Calculated properties

CuDyRb2Cl6 [Fm-3m, cubic] was studied in LDA, where its net magnetization equals 0.50 μB per atom. Within PBE0@PBE, defect chalcopyrite CdAl2Te4 [I-4] (+2% uniaxial strain along [100], other dimensions held) is found to have a computed smallest direct gap of 2.873 eV.